First-principles data

compound; symmetry; theory; remark; result
trigonal K2(O2)Cl2; P-3m1; r2SCAN+rVV10 shifted to the HSE06 gap; -; "direct absorption onset at α = 1 μm⁻¹ 3.80 eV; computed offset of the absorption onset above the band gap 0.13 eV; direct absorption onset at α = 10 μm⁻¹ 3.85 eV; absorption coefficient at 589 nm from direct transitions 0.00 per μm; ideal solar conversion efficiency of a 0.5 micron thick PV cell without phonon-assisted absorption 0.3 %"
triclinic copper manganese protactinium oxide Cu2MnPaO6; P1; r2SCAN+U; -; "m_e* (DOS) 12 m0; effective DOS N_c (T = 300 K) 1e+21 cm^-3; energy separation to the next conduction band of the same spin 0.22 eV; m_h* 3.3 m0; valence-band density-of-states effective mass 4.4 m0; N_V (300 K) 2.3e+20 cm^-3"
hexagonal scandium nickel antimonide ScNiSb; P63/mmc; r²SCAN; -; "average Bader charge of Sc 1.57 e; average Bader charge of Ni -0.65 e; average Bader charge of Sb -0.92 e"
monoclinic Sc-Ni-Cu compound Sc2NiCu6; C2/m; r²SCAN; -; "plasma frequency ω_p 4.19 eV; r.m.s. Fermi speed 4.90 ×10⁵ m/s; ρ_0 × λ 14.7 ×10⁻¹⁶ Ω m²; lowest Drude plasma frequency 3.60 eV; largest principal value of ω_p 4.74 eV; ρ × λ (best axis) 11.8 ×10⁻¹⁶ Ω m²"
FeAsO4; Imma; r2SCAN+U; -; "elastic tensor component C44 42.8 GPa; elastic tensor component C55 41.5 GPa; elastic tensor component C66 47.1 GPa"
monoclinic Ca-Pd-Ga compound Ca2Pd9Ga3; C2/c; r²SCAN; -; "shortest Pd–Ga distance 2.48 angstrom; shortest Ca–Pd distance 2.96 angstrom"
Cd2TeO5; C2/c; r²SCAN; -; "computed min. direct gap 1.20 eV; computed E_g (with SOC) 1.21 eV"
triclinic RbMn(PO4)2; P-1; HSE; -; computed bandgap energy 0.7 eV
tetragonal LaCoBN; P4/nmm; r²SCAN; -; "La 5d PDOS per atom integrated over occupied states 1.7; barycentre of the filled part of the La 5d band referenced to the Fermi energy -3.13 eV; La 4f PDOS per atom integrated over occupied states 0.2; barycentre of the filled part of the La 4f band referenced to the Fermi energy -2.24 eV; Co 3d PDOS per atom integrated over occupied states 7.9; barycentre of the filled part of the Co 3d band referenced to the Fermi energy -1.44 eV"
rhombohedral thallium cerium sulfide TlCeS2; R-3m; r2SCAN+rVV10; -; "magnitude of the spin contribution to the cerium magnetic moment in the presence of SOC 0.98 μ_B; total spin magnetization with SOC 0.99 μB per formula unit"
hexagonal Zr-Fe-Al compound Zr2Fe3Al; P63/mmc; r²SCAN; -; bulk modulus B_0 129 GPa
orthorhombic Ga2Te2S; Imm2; r2SCAN+rVV10; -; "electron effective mass along [010] 0.21 m0; electron effective mass along a 0.31 m0; electron mass parallel to the c-axis 0.94 m0"
monoclinic Ba2Zn2P2O; C2/m; r²SCAN; -; "bulk-to-shear modulus ratio 1.67; P-wave velocity V_P 4.54 km s⁻¹; shear wave velocity 2.62 km s⁻¹; average speed of sound 2.91 km s⁻¹; θ_D 311 K; minimum phonon thermal conductivity 0.70 W/m·K"
orthorhombic Cs2Mg3SiAs4; C222; r2SCAN+rVV10; -; "hole effective mass along the b axis 0.64 m0; m*_h,a 0.99 m0; effective hole mass along the crystallographic c axis 1.8 m0"
triclinic C8H6ClN3O; P-1; r2SCAN+rVV10; -; "C 2p PDOS per atom integrated over occupied states 2.6; C 2p-band center vs. VBM (occupied states) -5.36 eV; H 1s PDOS per atom integrated over occupied states 0.6; H 1s-band center vs. VBM (occupied states) -6.70 eV; O 2p PDOS per atom integrated over occupied states 4.7; O 2p-band center vs. VBM (occupied states) -3.80 eV"
triclinic beryllium chromium protactinium oxide BeCr2PaO6; P1; r2SCAN+U; -; "shortest Be–O distance 1.60 angstrom; shortest Cr–O distance 1.90 angstrom; shortest Pa–O distance 2.03 angstrom"
orthorhombic indium orthophosphate (InPO4); Pnma; r²SCAN; -; "effective hole mass along the crystallographic c axis 1.2 m0; hole effective mass along the b axis 2.9 m0; m*_h,a 6.6 m0"
tetragonal mercury gallium aluminum telluride HgGaAlTe4; I-4; r2SCAN+rVV10 shifted to the HSE06 gap; -; "refractive index at 589 nm (E ⊥ c) 3.56; refractive index at 589 nm for light polarized along c 3.54"
triclinic KTi2H2F11; P-1; r²SCAN; -; E_g (r2SCAN, no SOC) 5.18 eV
monoclinic Na3NpO4(OH)2·2H2O; P21/c; HSE; -; computed bandgap energy 3.6 eV
MnNiAu; Cmcm; r²SCAN; -; "elastic tensor component C44 82.7 GPa; elastic tensor component C55 85.0 GPa; elastic tensor component C66 71.1 GPa"
orthorhombic Sr-Rh-Ga compound SrRhGa4; Pmma; r²SCAN; -; average interband dielectric loss factor ε″ over the 800–2500 nm band 21
monoclinic Gd-Pa-Rh compound GdPaRh2; P21/m; r²SCAN; -; magnetic moment 0.0 μ_B/atom
hexagonal strontium bismuth antimonide Sr10Bi3Sb3; P-62m; r2SCAN+rVV10; metallic, and in good metals electrons carry most of the heat; "bulk-to-shear modulus ratio 1.46; P-wave velocity V_P 3.45 km s⁻¹; shear wave velocity 2.06 km s⁻¹; average speed of sound 2.28 km s⁻¹; θ_D 204 K; minimum phonon thermal conductivity 0.38 W/m·K"